{"compound": "Zr2IrZn", "space_group": "P21/m", "system": "(100) surface, 10.1 Å film", "method": "r²SCAN", "⟨dNN⟩ [angstrom]": 2.733, "film thickness (nucleus to nucleus) [angstrom]": 9.095, "minimum distance between any two atoms [angstrom]": 2.690}
{"compound": "trigonal Al2Co8MoNb", "space_group": "P3m1, no. 156", "system": "V_Al (q = 0) defect (next to 3 Al, 12 Co and 1 Nb), relative to the pure elements, supercell of 36 atoms", "method": "SevenNet-l3i5 (machine-learned potential)", "formation energy E_f [eV]": 2.30}